Simulation summary

At the DFT-LDA level, a neutral vacancy on the Al sublattice (site 3 of 3) in GaAl$_3$O$_6$ (gallium aluminum oxide) (space group R3) (40-atom supercell, elemental reference states) shows a ΔE$_f$ of 12.87 eV.

According to PBEsol0, P incorporated on the S sublattice (next to 2 Cd and 2 Zn) in Cd$_2$ZnS$_3$ (cadmium zinc sulfide) (space group Imm2) (1 of 15 replaced) has a theoretical energy separation between the highest filled and lowest empty states of 1.206 eV, a total spin magnetic moment of the cell of 1 Bohr magnetons and a largest atomic spin magnetic moment of 0.298 Bohr magnetons.

At the GGA-PBEsol level, the (100) surface plane of TiNbSi$_4$ (titanium niobium silicide) (space group Pmma) (3.6 Å thick) shows a specific surface energy of 1.89 J/m2.

At the GGA-PBE level, GaCCl (space group P-3m1) shows a D(E) averaged from about 0.4 eV below to about 0.4 eV above E$_F$ of 0.127 states/eV per atom.